Crystal	Symmetry	Functional	Refractive index at 589 nm (across c)	Refractive index at 589 nm (along c)
Ra3Gd2MoO9	P-3m1	r2SCAN shifted to the HSE06 gap	2.19	2.20